DFT results

[r²SCAN+rVV10] Ga₃NiYGe (space group I4mm, No. 107): bulk modulus = 97 GPa
[r²SCAN] CrV₅ (space group Cmmm, No. 65): bulk modulus = 157 GPa
[r²SCAN+rVV10] β-hafnium molybdate: bulk modulus = 111 GPa
[r²SCAN] Ni₃MnSc₂ (space group R-3m, No. 166): bulk modulus = 126 GPa
[DFT-LDA] IrMoTi₂ (space group Fm-3m, No. 225): bulk modulus = 240 GPa
[r²SCAN] Pb6SiO8 (space group F-43m): bulk modulus = 37 GPa
[r²SCAN+rVV10] ordered Mg₀.₅Zn₀.₅O (space group P3m1, No. 156): bulk modulus = 139 GPa
[r²SCAN] Mn₆ZrGe₆ (space group P6/mmm, No. 191): bulk modulus = 144 GPa
[r²SCAN] TaMgN₂ (space group R-3m, No. 166): bulk modulus = 236 GPa
[r²SCAN] Nb₄C₂P (space group Cmcm, No. 63): bulk modulus = 249 GPa
[r²SCAN] Na3OBr (space group Pm-3m): bulk modulus = 36 GPa; vs measured: bulk modulus 58.6 GPa (cubic)
[r²SCAN] Ni₄CaB₄ (space group P4₂/n, No. 86): bulk modulus = 187 GPa
[r²SCAN] IrBi₁₅Lu₁₆O₄₈ (space group R3, No. 146): bulk modulus = 97 GPa
[r²SCAN] PbCa₃N (space group Pm-3m, No. 221): bulk modulus = 56 GPa
[r²SCAN+rVV10] caesium hexafluorobismuthate (space group R-3, No. 148): bulk modulus = 19 GPa
[r²SCAN] Ni₅Fe₄ (space group I4/mmm, No. 139): bulk modulus = 198 GPa